Relaxed structures from a DFT study of an O vacancy near the interface of HfO2 on GaN(0001)

They can include metastable forms and reference structures, such as a clean host or a free molecule. Learned potentials proposed many of the starting structures, and made any amorphous part.

A periodic cell (Ga150H8Hf72N150O145, charge -2), relaxed in HSE06:
525
Lattice="11.037 11.47 0 -11.92 11.47 0 0.3635 -0.1144 23.3649" pbc="T T T"
N -2.535 2.605 0.09
N 2.566 3.981 0.12
N -6.591 6.397 0.132
N 4.889 6.393 0.13
N 1.837 7.029 0.142
N -1.23 7.878 0.092
N -10.48 10.26 0.119
N 0.993 10.26 0.106
N -5.2 11.894 0.084
N 6.281 11.895 0.088
N -2.98 14.078 0.1
N -6.146 14.857 0.089
N 5.328 14.86 0.095
N -1.661 19.341 0.096
N 0.573 1.6 0.193
N -0.505 4.726 0.16
N -4.477 8.639 0.209
N 7.002 8.636 0.206
N 4.166 9.35 0.213
N -7.311 9.352 0.221
N 0.145 13.081 0.182
N 2.133 15.46 0.162
N -0.952 16.195 0.191
N 1.412 18.514 0.17
N -3.474 5.64 0.274
N -2.145 10.936 0.324
N 9.333 10.931 0.329
N 3.218 12.46 0.333
N -3.912 17.111 0.277
N -8.252 12.456 0.369
Ga 4.37 4.575 0.724
Ga 0.554 8.435 0.694
Ga -2.659 9.085 0.721
Ga 2.795 10.604 0.75
Ga 3.929 16.053 0.738
Ga 0.118 19.903 0.706
Ga -3.094 20.546 0.716
Ga -0.748 2.916 0.823
Ga 1.26 5.266 0.801
Ga -1.647 6.115 0.823
Ga -5.638 10.08 0.845
Ga 5.841 10.078 0.841
Ga -8.678 10.602 0.771
Ga -3.437 12.321 0.79
Ga 8.044 12.318 0.793
Ga -1.196 14.386 0.83
Ga -4.378 15.263 0.79
Ga 7.097 15.263 0.784
Ga 0.818 16.75 0.815
Ga -2.088 17.586 0.84
Ga -4.849 6.866 0.949
Ga 3.552 7.614 0.892
Ga -6.526 13.102 0.871
Ga 4.945 13.104 0.86
Ga -9.672 13.678 0.904
Ga 1.813 13.686 0.915
Ga 3.12 19.092 0.911
Ga -11.81 11.394 0.986
Ga -0.329 11.399 0.975
Ga -5.288 18.333 0.95
N 4.445 4.578 2.725
N 0.513 8.396 2.7
N -2.596 9.14 2.721
N 2.733 10.674 2.745
N 4.005 16.053 2.735
N 0.073 19.868 2.713
N -3.035 20.608 2.721
N -0.801 3.005 2.793
N -3.904 3.818 2.758
N 1.357 5.321 2.764
N -1.702 6.106 2.779
N -7.897 7.628 2.836
N 3.577 7.625 2.818
N -5.65 9.981 2.801
N 5.828 9.979 2.794
N -8.746 10.671 2.764
N -3.452 12.235 2.752
N 8.028 12.236 2.756
N -6.537 13.014 2.805
N 4.936 13.014 2.794
N -9.649 13.731 2.838
N 1.831 13.73 2.842
N -1.242 14.473 2.796
N -4.346 15.29 2.76
N 0.915 16.796 2.777
N -2.145 17.578 2.791
N -4.813 6.86 2.853
N -0.374 11.42 2.873
N -5.254 18.329 2.852
N -0.814 22.889 2.884
Ga -2.577 2.539 3.412
Ga 2.698 4.064 3.406
Ga -0.395 4.806 3.41
Ga -3.459 5.592 3.431
Ga 4.888 6.338 3.429
Ga 1.796 7.109 3.396
Ga -1.254 7.9 3.379
Ga -4.346 8.67 3.414
Ga 7.134 8.669 3.409
Ga -7.417 9.424 3.415
Ga 4.056 9.424 3.399
Ga -10.494 10.142 3.428
Ga 0.984 10.145 3.414
Ga -2.168 10.918 3.41
Ga 9.312 10.913 3.41
Ga -5.203 11.747 3.436
Ga 6.268 11.747 3.425
Ga -8.306 12.452 3.412
Ga 3.17 12.45 3.41
Ga -3.018 14.007 3.414
Ga -6.12 14.809 3.402
Ga 5.353 14.807 3.397
Ga 2.254 15.537 3.411
Ga -0.836 16.274 3.418
Ga -3.899 17.059 3.439
Ga 4.449 17.81 3.442
Ga 1.356 18.579 3.411
Ga -1.693 19.368 3.388
Ga 0.506 1.751 3.465
Ga 0.064 13.22 3.467
N -1.261 7.887 5.349
N 0.502 1.762 5.404
N 2.71 4.065 5.364
N -0.385 4.818 5.374
N -3.465 5.594 5.381
N 4.912 6.354 5.373
N 1.815 7.111 5.358
N -4.345 8.649 5.369
N 7.135 8.649 5.363
N -7.426 9.406 5.371
N 4.048 9.407 5.357
N 0.96 10.158 5.367
N -2.156 10.927 5.361
N 9.328 10.927 5.364
N -5.21 11.711 5.377
N 6.262 11.712 5.367
N -8.311 12.46 5.362
N 3.165 12.459 5.354
N 0.058 13.229 5.398
N -3.018 13.996 5.37
N 8.46 13.999 5.374
N -6.107 14.781 5.357
N 5.364 14.779 5.351
N 2.265 15.536 5.365
N -0.827 16.287 5.374
N -3.905 17.059 5.386
N 4.472 17.824 5.385
N 1.374 18.581 5.372
N -1.7 19.356 5.356
N 0.517 21.629 5.382
Ga 2.282 2.269 5.983
Ga -0.817 3.043 6.032
Ga 4.482 4.572 5.994
Ga 1.38 5.332 6.006
Ga -1.697 6.107 6.009
Ga -4.798 6.872 6.013
Ga 6.683 6.869 6.006
Ga 3.583 7.63 5.994
Ga 0.496 8.383 6.01
Ga 8.895 9.148 6.02
Ga -2.585 9.153 6.022
Ga -5.664 9.924 6.009
Ga 5.811 9.921 5.995
Ga -8.751 10.675 6.002
Ga 2.724 10.68 5.998
Ga -0.383 11.434 5.991
Ga 11.098 11.435 5.996
Ga -3.448 12.217 6.033
Ga 8.023 12.209 6.011
Ga -6.54 12.982 5.978
Ga 4.928 12.982 5.976
Ga 1.834 13.739 5.986
Ga -1.26 14.511 6.04
Ga -4.332 15.268 6.016
Ga 7.132 15.276 5.998
Ga 4.031 16.041 6
Ga 0.932 16.797 6.024
Ga -2.134 17.571 6.019
Ga 3.14 19.098 6.01
Ga 0.057 19.849 6.023
N 2.284 2.268 7.926
N 4.496 4.569 7.934
N 5.806 9.91 7.941
N -8.757 10.676 7.947
N 2.72 10.683 7.942
N -0.388 11.438 7.927
N 11.1 11.451 7.947
N -6.53 12.963 7.914
N 4.939 12.964 7.912
N 1.836 13.738 7.916
N 7.143 15.269 7.947
N 4.046 16.038 7.94
N -0.806 3.045 8.003
N 1.384 5.33 7.972
N -1.701 6.099 7.971
N -4.803 6.873 7.971
N 6.677 6.873 7.961
N 3.58 7.625 7.953
N 0.488 8.377 7.964
N -2.588 9.149 7.976
N 8.894 9.155 7.973
N -5.671 9.914 7.956
N -3.442 12.205 7.984
N 8.028 12.195 7.961
N -1.246 14.513 7.986
N -4.314 15.257 7.964
N 0.932 16.794 7.983
N -2.14 17.569 7.972
N 3.137 19.094 7.97
N 0.05 19.851 7.977
Ga 2.734 4.047 8.545
Ga -8.293 12.47 8.54
Ga -6.095 14.743 8.538
Ga 5.363 14.741 8.54
Ga 0.537 1.748 8.591
Ga -0.381 4.846 8.635
Ga -3.476 5.595 8.585
Ga 4.909 6.355 8.591
Ga 1.82 7.121 8.601
Ga -1.28 7.881 8.64
Ga -4.352 8.661 8.64
Ga 7.128 8.658 8.626
Ga -7.43 9.407 8.602
Ga 4.043 9.411 8.584
Ga 0.938 10.184 8.553
Ga -2.121 10.925 8.638
Ga 9.356 10.926 8.631
Ga -5.215 11.69 8.597
Ga 6.247 11.686 8.577
Ga 3.165 12.486 8.561
Ga 0.078 13.218 8.604
Ga 8.45 13.975 8.58
Ga 2.277 15.506 8.561
Ga -3.911 17.061 8.582
Ga 4.462 17.82 8.601
Ga 1.373 18.574 8.621
Ga -1.721 19.345 8.641
Ga 0.504 21.647 8.565
Ga -2.977 13.978 8.67
Ga -0.836 16.286 8.683
N 2.766 4.034 10.48
N -3.497 5.586 10.533
N 4.03 9.414 10.535
N 0.942 10.173 10.48
N -5.209 11.67 10.539
N 6.263 11.666 10.516
N -8.272 12.477 10.461
N 3.196 12.502 10.481
N 0.134 13.179 10.517
N 8.453 13.955 10.55
N -6.094 14.727 10.458
N 5.379 14.719 10.464
N 2.322 15.499 10.489
N -3.945 17.062 10.522
N 0.5 21.665 10.497
N 0.569 1.761 10.562
N -0.371 4.852 10.642
N 4.878 6.356 10.554
N 1.801 7.11 10.581
N -1.286 7.872 10.595
N -4.364 8.67 10.591
N 7.116 8.671 10.576
N -7.443 9.413 10.556
N -2.104 10.912 10.597
N 9.383 10.938 10.59
N -2.969 13.96 10.632
N 4.441 17.82 10.565
N 1.357 18.574 10.598
N -1.733 19.365 10.593
N -0.836 16.329 10.652
Ga 2.702 10.73 11.049
Ga -4.332 15.242 11.042
Ga 2.374 2.265 11.124
Ga -0.802 3.024 11.064
Ga 4.536 4.524 11.107
Ga 1.471 5.278 11.131
Ga 6.673 6.885 11.137
Ga 0.472 8.444 11.116
Ga -8.766 10.716 11.083
Ga 7.105 15.255 11.055
Ga 4.075 15.988 11.115
Ga 0.031 19.908 11.114
Ga -4.813 6.89 11.15
Ga 3.565 7.657 11.18
Ga 5.772 9.934 11.244
Ga 11.142 11.444 11.246
Ga -0.336 11.452 11.213
Ga 8.003 12.137 11.151
Ga -3.448 12.159 11.168
Ga -6.51 12.965 11.156
Ga 4.953 12.954 11.167
Ga 1.864 13.755 11.214
Ga 0.991 16.705 11.151
Ga 3.119 19.116 11.19
Ga -1.773 6.119 11.29
Ga -2.597 9.155 11.336
Ga 8.879 9.158 11.327
Ga -5.699 9.943 11.278
Ga -2.207 17.582 11.268
Ga -1.035 14.505 11.559
O 2.537 11.006 12.838
O -0.878 2.791 12.914
O 2.039 5.277 12.947
H -2.614 9.22 12.892
H 8.837 9.277 12.882
O -8.984 11.031 12.864
O -4.423 15.167 12.903
O 7.085 15.164 12.925
O -7.144 15.691 12.937
O 4.391 15.703 12.94
O 1.686 16.778 12.927
O 2.485 2.397 13.018
O -5.06 6.891 12.994
O 6.393 6.874 12.978
O 0.637 8.633 12.988
O 5.049 12.686 12.971
O -6.58 12.757 12.956
O -2.668 17.767 13.034
O 0.2 20.098 12.988
O 0.331 0.08 13.118
O -2.199 6.241 13.065
O 3.392 7.858 13.067
O -5.836 9.919 13.139
O 5.661 9.897 13.103
O -0.082 11.543 13.093
O -3.657 12.035 13.1
O 7.901 12.076 13.071
O 2.291 13.852 13.086
O 2.958 19.354 13.077
Hf -3.111 13.898 13.843
Hf 1.53 7.064 13.897
Hf 0.118 13.451 13.858
Hf 8.372 13.939 13.885
Hf 1.11 18.513 13.885
Hf 0.688 1.926 13.984
Hf -5.069 5.099 14.097
Hf 3.506 12.302 14.107
Hf -5.491 16.541 14.071
Hf -6.344 8.025 14.189
Hf 5.135 8.011 14.175
Hf -8.007 12.292 14.167
Hf 3.325 4.343 14.328
Hf -10.255 10.194 14.328
Hf 1.236 10.258 14.307
Hf 2.864 15.751 14.277
O 4.689 6.021 14.608
Hf -4.602 11.069 14.636
Hf 6.86 11.077 14.557
O -0.482 17.463 14.65
O 4.263 17.512 14.622
O -0.042 6.003 14.701
O -2.9 15.574 14.947
O -2.462 4.093 15.042
Hf -2.057 6.187 15.002
O -4.664 8.993 14.99
O 6.789 9.011 14.983
Hf -2.498 17.667 14.96
O 1.487 12.331 15.1
O 0.994 14.883 15.09
O 1.462 3.414 15.198
O -8.403 10.447 15.166
O 3.091 10.462 15.151
O -10.043 12.279 15.152
O -1.533 13.318 15.322
O -1.025 1.819 15.352
O 2.405 5.91 15.426
O 3.627 13.967 15.445
O 1.966 17.364 15.414
O 1.446 8.294 15.478
O -6.362 11.851 15.547
O -4.177 13.178 15.531
O 7.293 13.2 15.488
O -7.961 13.997 15.451
O -4.498 17.749 15.542
O 0.997 19.753 15.471
O -4.043 6.283 15.581
O 5.157 11.819 15.556
O -0.131 10.19 15.785
O -5.913 15.547 15.766
O 5.587 15.565 15.805
O -0.602 21.636 15.787
O -2.926 10.723 15.874
O 8.513 10.739 15.863
O -7.203 8.363 16.125
O 4.275 8.359 16.109
O -1.783 7.95 16.214
O -2.238 19.417 16.208
Hf 0.683 4.954 16.332
Hf 0.24 16.383 16.269
Hf -1.186 11.695 16.631
Hf -3.632 8.856 16.661
Hf 7.828 8.864 16.655
Hf 10.256 11.642 16.668
Hf -5.899 13.685 16.688
Hf 5.574 13.674 16.686
Hf 4.191 10.362 16.839
Hf -2.584 14.585 16.802
O -1.999 16.747 16.806
Hf -2.123 3.139 16.886
O -1.516 5.281 16.861
Hf -7.292 10.37 16.852
Hf 2.099 13.585 16.865
Hf 2.969 7.109 17.009
Hf -9.4 13.671 17.032
Hf 2.534 18.549 17.006
Hf 0.007 8.605 17.13
O -5.247 10.163 17.134
Hf -0.445 20.036 17.148
O 6.221 10.114 17.181
O 1.983 15.681 17.236
O 4.641 5.851 17.32
O 4.152 17.284 17.338
O 2.419 4.334 17.357
Hf -4.851 5.445 17.431
Hf -5.246 16.927 17.397
O 0.829 1.22 17.544
O 0.734 6.608 17.497
O 0.279 18.025 17.463
O -0.134 3.622 17.622
O 0.415 12.735 17.551
O -4.39 14.923 17.554
O 7.094 14.911 17.584
O -0.628 15.109 17.585
O 3.083 11.922 17.698
O -8.385 11.967 17.712
O -4.575 7.493 17.901
O 6.92 7.489 17.891
O 2.075 8.89 17.866
O 1.614 20.327 17.867
O -2.114 12.925 18.006
O 9.351 12.908 18.025
O 3.903 14.193 18.135
O -7.521 14.27 18.114
O -0.842 10.206 18.154
O -1.279 21.659 18.175
O 5.692 12.373 18.349
O -5.81 12.381 18.351
O -3.277 9.57 18.664
O 8.216 9.554 18.672
Hf 3.821 4.708 18.797
O -3.106 5.772 18.841
O -7.058 9.839 18.848
Hf 3.273 16.082 18.805
Hf -1.579 17.072 18.785
O -3.538 17.246 18.802
Hf -1.141 5.61 18.858
O 4.409 9.894 18.878
O 3.059 6.7 19.086
O -1.077 7.63 19.125
O 2.543 18.092 19.094
O -1.452 19.093 19.094
Hf 0.03 2.262 19.193
Hf 6.403 10.543 19.171
Hf -5.095 10.557 19.158
Hf -0.396 13.802 19.189
O 5.347 16.24 19.236
O -6.061 16.288 19.236
O 2.081 2.77 19.347
O 1.526 14.606 19.445
Hf 3.926 12.509 19.604
Hf -7.578 12.581 19.614
O -1.422 3.72 19.66
Hf -3.569 7.587 19.713
Hf -8.633 8.904 19.714
Hf 2.861 8.909 19.719
O -1.832 15.238 19.67
Hf -4.002 19.032 19.721
Hf -1.811 10.494 19.914
Hf 9.67 10.453 19.943
O -0.466 12.04 20.241
O -0.057 0.549 20.301
O -5.027 8.915 20.439
O 6.447 8.886 20.429
O -9.121 10.699 20.357
O 2.384 10.691 20.406
O -3.546 11.64 20.416
O 7.947 11.622 20.431
O -6.188 11.513 20.739
O 5.105 13.921 20.718
O -6.369 13.951 20.702
O 1.332 5.119 20.822
O 1.352 7.894 20.849
O 5.319 11.491 20.757
O 3.891 4.69 20.95
O 0.938 19.389 20.869
O -2.434 8.76 20.985
O 3.395 16.157 20.968
O -2.856 20.188 20.981
O -1.436 5.905 21.082
O -7.458 7.934 21.107
O 4.005 7.915 21.131
Hf 5.676 15.84 21.133
Hf -5.769 15.857 21.141
O 0.772 16.677 21.109
O -1.957 17.404 21.06
O -4.62 6.444 21.165
O -0.312 9.88 21.22
O 2.447 12.99 21.199
O -5.049 17.911 21.18
O -0.749 21.316 21.242
O 0.164 2.836 21.304
Hf -0.646 7.838 21.283
O -8.972 12.942 21.316
O -0.34 14.272 21.335
O -3.991 14.871 21.276
O 7.474 14.877 21.28
Hf -1.056 19.257 21.281
Hf 2.108 3.329 21.439
Hf 2.635 6.429 21.432
Hf -4.812 12.797 21.49
Hf 6.68 12.795 21.496
Hf 1.588 14.841 21.511
Hf 2.217 17.905 21.462
Hf -10.469 11.392 21.605
Hf 1.002 11.433 21.586
Hf -1.499 3.931 21.684
Hf -1.942 15.432 21.691
Hf -5.697 8.018 22.059
Hf 5.781 8.012 22.066
H -3.224 5.755 22.649
H -1.686 10.816 22.679
H 9.801 10.82 22.685
H -7.946 12.448 22.717
H 3.534 12.462 22.684
H -3.65 17.237 22.653
